Calculated properties

compound  space group  method  result
CaPtIn  Pnma  DFT-r2SCAN  absorption of a small sphere in water (400 to 700 nm) 21 μm²/μm³; absorption of a small sphere in water (700 to 1350 nm) 6.7 μm²/μm³
AgGa8  I4/mmm  DFT-r2SCAN  reflectance (450 nm) 90 %; reflectance (550 nm) 91 %; reflectance (633 nm) 90 %; reflectance (650 nm) 90 %